Within DFT (PBEsol), pyrite IrO2 is found to have a formation energy of -0.81 eV per atom. As measured, IrO2 (P42/mnm) has a formation enthalpy of -58 kcal/mol (298 K).
Hf2AlC MAX phase (space group P63/mmc) was studied in DFT-LDA (remark: doubtful: it includes the strain energy of another functional's geometry), where its formation energy equals -0.76 eV per atom.
monoclinic Co2Au10InSn3 (space group Cm) was studied in DFT (PBEsol), where its formation energy equals 0.02 eV per atom.
Fr2MgS2 (space group Ibam) was studied in SCAN (remark: doubtful: it includes the strain energy of another functional's geometry), where its formation energy equals -1.48 eV per atom.
Within r2SCAN-L, monoclinic Ti10PdPt (space group C2/m) (remark: doubtful: it includes the strain energy of another functional's geometry) is found to have a formation energy of -0.23 eV per atom.
Within DFT (PBEsol), tetragonal MgCdSn2F12 (space group I4/mmm) is found to have a formation energy of -2.42 eV per atom.
Ba2NbN3 (space group C2/c) was studied in r2SCAN meta-GGA, where its formation energy equals -1.26 eV per atom.
Within optB88-vdW, a two-dimensional crystal of monoclinic HfTaSnSe6 (space group Cm) (1 ML) (remark: doubtful: it includes the strain energy of another functional's geometry) is found to have a formation energy of -0.72 eV per atom.